Computed values

BCl3 adsorbed on H-terminated Si(100)-(2×1) with one H per dimer atom, coverage 0.85 × 10¹⁴ cm⁻², molecular state | r²SCAN+rVV10 | minimum nonbonded B(ads)···H(surf) distance 2.57 Å | largest change in B–Cl bond distance upon adsorption 0.004 Å